Simulation summary

We ran rMS-RPBEl on AgTlSe2 (#166) and found that its calculated band-gap energy is 0.00 eV. Experimentally, AgTlSe2 (phase not stated) has a band gap of 0.72 eV.
We ran HSE06 on CsN3 (#123) and found that its calculated band-gap energy is 4.93 eV.
We ran DD-RSH-CAM+SOC on Y4Cu4O4SSe3 (P4mm) and found that its calculated band-gap energy is 3.14 eV.
When MgY2SnN4 (#121) is calculated with r²SCAN, the calculated band-gap energy is 1.38 eV.
We ran PBEsol+DMFT on TiAl2 (#63) and found that its calculated band-gap energy is 0.00 eV.
We ran PBE0 on InAl3Sb4 (#25) and found that its calculated band-gap energy is 2.16 eV.
We ran GW (G0W0 from r2SCAN) on Mg5SSe4 (#71) and found that its calculated band-gap energy is 3.14 eV.
When Ga3AlPAs3 (#160) is calculated with r2SCAN0, the calculated band-gap energy is 2.88 eV.
When Nb4VC2N3 (#187) is calculated with mBEEF, the calculated band-gap energy is 0.00 eV.
We ran HISS on ZnHgSn2As4 (#82) and found that its calculated band-gap energy is 0.50 eV.
When CoIr3Sb4Se4 (#146) (with the lattice vectors of CoIr3Sb4Te4) is calculated with HSE06, the calculated band-gap energy is 1.42 eV.
When ZrTiV2O8 (#1) is calculated with PBEsol+DMFT, the calculated band-gap energy is 0.31 eV.